Calculated properties

1. Ga on Hf's site near the interface of amorphous HfO2 on amorphous In3GaZn2O8, 1.2 Å into the amorphous HfO2 from interface 2, at a site bonded to 6 O: HSE06 (remark: one site in one model; shallow levels aren't counted) equilibrium charge state for EF = E_VBM of a-In3GaZn2O8 1 e, most stable charge state when EF lies at the CBM of a-In3GaZn2O8 -1 e